hexagonal PuH3 (P63/mmc), (10-10) surface, ending in half a plane of H over PuH2, from the bulk band edges by HSE06 => electron affinity χ 4.03 eV
orthorhombic AgInSeS (I2₁2₁2₁, No. 24), (110) surface, top layer AgInSe₂, then S, from the bulk band edges by r²SCAN+rVV10 => electron affinity χ 5.13 eV
monoclinic Ca₂Nb₂O₇, (101̄) surface, top layer O, then O and Ca, from the bulk band edges by HSE06 => electron affinity χ 3.11 eV
monoclinic Cs₃(HSeO₄)(SeO₄) (P2₁/m, No. 11), (101) surface, top layer 2 O (out of SeO₂), then Cs, Se (out of SeO₂) and O, from the bulk band edges by HSE06 => electron affinity χ 2.05 eV
Th2S3-type Ti₂O₃, (001) surface, top layer TiO, then O, from the bulk band edges by r²SCAN+U => electron affinity χ 2.89 eV
LiSr2ReN4 (P21/m), (10-1) surface, ending in Li over Sr, from the bulk band edges by r2SCAN => electron affinity χ 0.88 eV
monoclinic Mg₄W₂O₉ (C2/c, No. 15), (001) surface, top layer Mg, then 3 O, from the bulk band edges by r²SCAN+U => electron affinity χ 1.68 eV
trigonal AgZnScF₆ (P3̄1c, No. 163), (0001) surface, top layer a half-occupied layer of Ag, then 3 F, from the bulk band edges by r2SCAN => electron affinity χ 3.31 eV
orthorhombic Li₄GeO₄ (Cmcm, No. 63), (111) surface, top layer O, then Li and 2 Li, from the bulk band edges by HSE06 => electron affinity χ 0.86 eV
rhombohedral SrMoF₆ (R3̄, No. 148), (0001) surface, top layer 3 F, then Mo, from the bulk band edges by HSE06 => electron affinity χ 5.58 eV
orthorhombic CuAlSeS (I2₁2₁2₁, No. 24), (110) surface, top layer CuAlSe₂, then CuAlS₂, from the bulk band edges by HSE06 => electron affinity χ 3.57 eV
monoclinic Cu₂(OH)₃Cl (P2₁/m, No. 11), (201̄) surface, top layer 2 O, then H, from the bulk band edges by r²SCAN+rVV10 => electron affinity χ 4.99 eV
tetragonal HfTi₂Pd₄Sb₄ (I4̄2m, No. 121), (110) surface, top layer HfPd₂Sb₂, then Pd, from the bulk band edges by r2SCAN => electron affinity χ 3.95 eV
trigonal SrMn₂Sb₂ (P3̄m1, No. 164), (101̄2) surface, top layer Sb, then Mn, from the bulk band edges by HSE06 => electron affinity χ 3.55 eV
double perovskite Ca₂AlTaO₆, (010) surface, top layer a half-occupied layer of O, then a half-occupied layer of O, Ca, O, AlTa, O, Ca and 2 O, from the bulk band edges by r2SCAN => electron affinity χ 3.00 eV
rhombohedral Bi₅Ga₃Cl₁₂ (R3̄c, No. 167), (0001) surface, top layer Bi, then 3 Cl, from the bulk band edges by HSE06 => electron affinity χ 4.39 eV
cubic LaY₃O₆ (Ia3̄, No. 206), (110) surface, top layer YO, then O and Y₂O₂, from the bulk band edges by r2SCAN => electron affinity χ 0.54 eV
tetragonal Cu₂BeSiSe₄ (I4̄2m, No. 121), (001) surface, top layer a half-occupied layer of Cu, then 2 Se, from the bulk band edges by r2SCAN => electron affinity χ 3.41 eV
orthorhombic SrBi₂Ta₂O₉ (Aea2, No. 41), (010) surface, top layer 2 O, then Ta, from the bulk band edges by HSE06 => electron affinity χ 3.89 eV [lab value: SrBi2Ta2O9 (Cmc21): electron affinity 3.4 eV (film, XPS)]
orthorhombic ordered In₀.₅Ga₀.₅N (Pmc2₁, No. 26), (100) surface, top layer GaN, then InN, from the bulk band edges by r2SCAN => electron affinity χ 5.26 eV
tetragonal Ca₃Fe₂O₅Cl₂ (I4/mmm, No. 139), (105) surface, top layer a half-occupied layer of Ca, then O, from the bulk band edges by HSE06 => electron affinity χ 1.66 eV
rhombohedral Sr₃EuRhO₆ (R3̄c, No. 167), (022̄1) surface, top layer O (out of SrEuO₂), then O, Sr₂Rh, O, O and SrEuO₂, from the bulk band edges by HSE06 => electron affinity χ 3.00 eV
SrLaAgSeS2 (Cmcm), (010) surface, ending in Sr over 2 S, from the bulk band edges by HSE06 => electron affinity χ 1.51 eV
tetragonal FeGa₂Se₄ (I4̄, No. 82), (001) surface, top layer a half-occupied layer of Ga, then 2 Se, from the bulk band edges by HSE06 => electron affinity χ 3.77 eV